DFT results

r2SCAN run on manganese gold germanide MnAu14Ge in Amm2, neutral Va_Au (site 7 of 7), 32-atom simulation cell finished: mean radial displacement of the defect's first coordination shell (positive outward) = -0.072 angstrom, maximum displacement of a host atom from its unrelaxed position = 0.343 angstrom